First-principles data

* V_Ge center in the near-interface region of SiO₂-on-Si₀.₅Ge₀.₅(001) with Si₀.₅Ge₀.₅ strained in plane to Si, z = 4.9 Å into Si₀.₅Ge₀.₅, with z = 0 at interface 2, site surrounded by 2 Ge and 2 Si nearest neighbours: HSE06 (remark: one site in one model; one charge is only metastable; not converged with the cell's size; this method missed its lab check) ε(+1/0) − E_VBM, Si₀.₅Ge₀.₅ -0.24 eV, thermodynamic transition level (+1/0), energy below the conduction band edge of Si₀.₅Ge₀.₅ 0.98 eV, (+1/0) charge transition level above the a-SiO₂ VBM 4.45 eV, energy from the +1/0 transition level up to the amorphous SiO₂ CBM 3.02 eV